Calculated properties

1. MgScAlO4 (001) surface (#11): r2SCAN+rVV10 VBM depth below vacuum 6.97 eV
2. aragonite-type lanthanum borate (101) surface: r²SCAN VBM depth below vacuum 5.70 eV
3. PbGa2O4 (100) surface (#40): r²SCAN VBM depth below vacuum 6.53 eV
4. argyrodite Ag8GeS6 (100) surface: r²SCAN VBM depth below vacuum 5.54 eV
5. Ga2SiO5 (001) surface (#141): r²SCAN VBM depth below vacuum 7.69 eV
6. Sr4SnN4 (001) surface (#14): r²SCAN VBM depth below vacuum 2.18 eV
7. In2TeSe4 (20-1) surface (#12): r2SCAN+rVV10 VBM depth below vacuum 5.28 eV
8. CaBeO2 (010) surface (#19): r²SCAN VBM depth below vacuum 5.30 eV
9. rock-salt yttrium mononitride (100) surface: r²SCAN VBM depth below vacuum 3.33 eV
10. Ca3Nb2O8 (R-3m), (10-11) surface: r²SCAN VBM depth below vacuum 5.68 eV
11. rhombohedral praseodymium aluminate (10-14) surface: r²SCAN (remark: 4f levels left out) VBM depth below vacuum 6.60 eV
12. cubic lanthanum(III) oxide (111) surface (#206): r2SCAN+rVV10 VBM depth below vacuum 4.95 eV
13. BaZr2O5 (100) surface (#62): r²SCAN VBM depth below vacuum 4.91 eV
14. spinel cadmium aluminate (311) surface: r²SCAN VBM depth below vacuum 5.92 eV
15. Ag2HgGeS4 (100) surface (#33): r²SCAN VBM depth below vacuum 5.90 eV
16. Hg3BeTe4 (001) surface (#121): r2SCAN+rVV10 VBM depth below vacuum 5.09 eV
17. magnesium zirconate (0001) surface (#148): r²SCAN VBM depth below vacuum 6.12 eV
18. BaCd2P2 (10-11) surface (#164): r²SCAN VBM depth below vacuum 3.75 eV
19. matlockite (lead fluorochloride) (#129), (001)-oriented surface: r2SCAN+rVV10 VBM depth below vacuum 7.58 eV
20. Ba2GeAs2 (11-1) surface (#14): r²SCAN VBM depth below vacuum 3.05 eV
21. Ba3SrNb2O9 (10-14) surface (#176): r²SCAN VBM depth below vacuum 5.00 eV
22. Ag2MgSnTe4 (001) surface (#121): r2SCAN+rVV10 VBM depth below vacuum 5.28 eV
23. BaZnF4 (Cmc21), (010) surface: r2SCAN+rVV10 VBM depth below vacuum 7.58 eV
24. KPO2F2 (Pnma), (001) surface: r²SCAN VBM depth below vacuum 7.40 eV